| Crystal | Space group | Theory | Result |
|---|---|---|---|
| ScCu3Al2 | No. 194 | r²SCAN | interband ε2 at 3 eV 12; interband ε2 at 5 eV 9.5 |
| Ca3Mg7Al2 | No. 166 | r²SCAN | interband ε2 at 0.5 eV 100; interband ε2 at 0.75 eV 87; interband ε2 at 1 eV 52; interband ε2 at 1.25 eV 30; interband ε2 at 1.5 eV 20; interband ε2 at 2 eV 15 |